Simulation summary

1. bare Ru(0001) vs. methylated amorphous SiO$_{2}$ standing in for SiOCH, σ(Si-CH$_{3}$) = 2.8 nm⁻², σ(OH) = 1.4 nm⁻², initial uptake of tricarbonyl(2,3-dimethylbutadiene)ruthenium after the inhibitor (dimethylamino)trimethylsilane (100 Pa; a full layer wherever it stays), precursor at 10 Pa: transition-state theory on rev-vdW-DF2//r2SCAN+rVV10 (no better than guessing on published processes) (remark: this method missed its lab check on sticking probabilities; first steps on ideal surfaces, not a film's selectivity; one patch of a glass that a learned potential made; the limits are for a further step that takes 1 s or no time; the slab may have a lower form; this approach missed its lab check on selectivity; uptake on Ru(0001) is rough; uptake on SiOCH is rough) lower limit of log10 of the uptake-rate ratio Ru(0001)/SiOCH at 150 °C 4.9, lower limit of log10 of the uptake-rate ratio Ru(0001)/SiOCH at 250 °C 3.9, lower limit of log10 of the uptake-rate ratio Ru(0001)/SiOCH at 350 °C 3.3, orders of magnitude by which uptake on Ru(0001) is faster than on SiOCH at 150 °C, upper limit 6.4, orders of magnitude by which uptake on Ru(0001) is faster than on SiOCH at 250 °C, upper limit 7.5, orders of magnitude by which uptake on Ru(0001) is faster than on SiOCH at 350 °C, upper limit 8.3